DFT results

Hf6C (P-31m), dilute W solute; r2SCAN meta-GGA; E_sol(W): 1.07 eV; ΔH_sol(W) at saturation: 1.31 eV; change in crystal volume on incorporating a single tungsten impurity: -8.5 Å3
hexagonal LaPd2In(10-13) (P63/mmc, #194); r2SCAN meta-GGA; surface formation energy: 1.0 J/m²